Calculated properties

Compound & Space group & Case & Functional & Remark & Result \\
\hline
monoclinic Cd$_4$Hg$_2$S$_3$TeSe$_2$ & Cm & biaxially strained by -3.6% in the (001) plane & DFT-PBEsol & - & volume 26.4 Å³/atom \\
monoclinic Ag$_2$SrI$_4$ & C2/m & - & DFT-r2SCAN & - & volume 40.2 Å³/atom \\
cubic Ir$_3$Rh & Pm-3m & - & DFT (LDA) & without LO-TO splitting & top optical phonon 219 cm-1 \\
tetragonal Ti$_2$Ir$_2$BiSb & P-4m2 & - & SCAN+rVV10 & - & hole mass (harmonic mean over directions) 0.467 m_e \\